r2SCAN+SOC run on Ag2Te3 (Immm), (001) surface, 9.9 Å slab (remark: doubtful: it includes the strain energy of another functional's geometry) finished: γ_surf = 0.15 J m⁻²